| Compound | Symmetry | System | Method | Remark | Relaxation volume for q = +1, EF at the VBM [Å^3] | Defect relaxation volume in charge state +1 at EF = E_CBM [Å^3] |
|---|---|---|---|---|---|---|
| InGaZnO4 (indium gallium zinc oxide) | P2/m | tin–fluorine complex (Sn_Ga–F_i), ordered cations, ground-state configuration in each charge state | hybrid DFT (HSE06) | not checked against measurements | 19.5 | 23.2 |